Computed values

DFT (r2SCAN) run on K1 Rb1 Sn1 Zn1 (P21/m) finished: magnitude of the K quadrupole coupling constant = 1.04 MHz, highest ν_NQR(K) = 0.565 MHz, principal component of the electric field gradient at the zinc site = -12.9 ×10²¹ V/m², asymmetry parameter of the electric field gradient at Zn = 0.27, magnitude of the Zn quadrupole coupling constant = 38.2 MHz, highest ν_NQR(Zn) = 11.3 MHz
r²SCAN+rVV10 run on MgSbS2Br (C2/m) finished: magnitude of the Br quadrupole coupling constant = 69.6 MHz, highest ν_NQR(Br) = 34.9 MHz
r²SCAN+U run on CaCrF5 (P212121) finished: magnitude of the Cr quadrupole coupling constant = 17.8 MHz, highest ν_NQR(Cr) = 8.95 MHz
r²SCAN+rVV10 run on Bi1 In2 Ir1 La1 (P4/mmm) finished: magnitude of the In quadrupole coupling constant = 788 MHz, highest ν_NQR(In) = 131 MHz, principal component of the electric field gradient at the bismuth site = 30.4 ×10²¹ V/m², asymmetry parameter of the electric field gradient at Bi = 0.00, magnitude of the Bi quadrupole coupling constant = 311 MHz, highest ν_NQR(Bi) = 51.8 MHz